Within HISS, an O vacancy with added 2 F near the interface of Al2O3 on Ge(001) (0.4 Å into the amorphous Al2O3 from interface 1, the upper (001) face of Ge against Al2O3) (remark: one site in one model; shallow levels aren't counted) is found to have a Fermi-level-independent charge state within the band gap of Ge of 0.00 e.